{"formula": "TiMo3S5Se3", "sg": "P3m1", "case": "Te substituting for Se (site 3 of 3), 1 in 9", "xc": "HSE06+D3(BJ)", "remark": "doubtful: it includes the strain energy of another functional's geometry", "substitution energy [eV]": 0.78}
{"formula": "molybdenum boride MoB3", "sg": "No. 166", "case": "point defect C(B), 1 in 24", "xc": "r2SCAN+D3(BJ)", "substitution energy [eV]": 1.13}
{"formula": "Gd2Ti2O7", "sg": "Fd-3m", "case": "Hf substituting for Gd, 1 in 8", "xc": "DFT-r2SCAN", "substitution energy [eV]": 1.23}
{"formula": "Cd3Tl2Sb3", "sg": "P-1", "case": "Pb substituting for Sb (next to 3 Cd and 1 Sb), 1 in 12", "xc": "MACE-MPA-0 (machine-learned potential)", "substitution energy [eV]": 0.54}
{"formula": "vanadium manganese silicide V3Mn4Si", "sg": "No. 166", "case": "point defect Sn(Si), 1 in 4", "xc": "DFT-r2SCAN", "remark": "doubtful", "substitution energy [eV]": 2.30}
{"formula": "HfCo3Al2", "sg": "P-3m1", "case": "Ir substituting for Co (next to 4 Al and 4 Hf), 1 in 18", "xc": "DFT-r2SCAN", "remark": "doubtful: the cell isn't fully relaxed", "substitution energy [eV]": -0.97}
{"formula": "barium copper oxide Ba2CuO3", "sg": "No. 71", "case": "point defect Bi(Cu), 1 in 5", "xc": "DFT-r2SCAN", "substitution energy [eV]": 0.49}
{"formula": "intermetallic Pd12Ag3Ga", "sg": "No. 123", "case": "point defect Cu(Ag) (site 1 of 2), 1 in 6", "xc": "optPBE-vdW", "remark": "doubtful: it includes the strain energy of another functional's geometry", "substitution energy [eV]": -0.07}
{"formula": "potassium barium bismuth oxide KBa2BiO5", "sg": "No. 71", "case": "point defect N(O) (next to 1 Bi), 1 in 20", "xc": "DFT-r2SCAN", "substitution energy [eV]": 4.85}
{"formula": "intermetallic MgPt2", "sg": "No. 141", "case": "point defect Pb(Mg), 1 in 8", "xc": "DFT-PBEsol", "remark": "doubtful", "substitution energy [eV]": 1.76}
{"formula": "In4AlAs3Sb2", "sg": "No. 1", "case": "point defect Hf(In) (site 2 of 4), 1 in 12", "xc": "DFT-PBEsol", "remark": "doubtful", "substitution energy [eV]": 0.92}
{"formula": "Nb2PtSi2", "sg": "P4/mbm", "case": "Co substituting for Pt, 1 in 6", "xc": "MACE-MPA-0 (machine-learned potential)", "substitution energy [eV]": 0.57}